tetrachlorosilane (SiCl4) (I-43m, No. 217); vdW-DF-cx; cell volume per atom 34.3 Å^3/atom